Calculated properties

Within r²SCAN+rVV10, a surface Ru atom (bonded to 9 Ru, and to Cl of the adsorbate; level with the adsorbate-free surface's top heavy atom; one of 5 alike) beside the adsorbed product of the step TaCl5 → TaCl4* + Cl* on uncovered (0001) face of ruthenium (0.99 nm⁻² coverage) (remark: the product may have lower forms) is found to have a minimum Ru–Ru bond length of 2.57 Å, a longest Ru–Ru bond length of 2.73 Å and a length of the Ru-Cl bond to the adsorbed species of 2.49 Å.